ScTa2C3 in Immm; DFT-r2SCAN; field gradient Vzz (Sc) -1.54 ×10²¹ V/m²; field gradient's asymmetry (Sc) 0.45; quadrupole coupling size (Sc) 8.19 MHz; highest NQR line (Sc) 1.72 MHz; field gradient Vzz (Ta) -3.36 ×10²¹ V/m²; field gradient's asymmetry (Ta) 0.23